Simulation summary

Compound, Case, Method, Remark, Activation barrier with respect to the separately adsorbed reactants [eV]
C2H5* + O* → CH3CH* + OH* step on the (10-11) surface of Ru, -, optB88-vdW//rev-vdW-DF2, the same calculation in rev-vdW-DF2 missed its lab check, 1.27
the reaction Rh(Me-amd)* + H* → Rh* + HMe-amd* on Rh(111), "HMe-amd: N,N'-dimethylacetamidine, Me-amd: N,N'-dimethylacetamidinate", r²SCAN+rVV10//rev-vdW-DF2, "the same calculation in rev-vdW-DF2 missed its lab check; the saddle is only one stage's, and another may be higher; DFT didn't follow the whole path; the slab's lower magnetic state isn't used", 0.77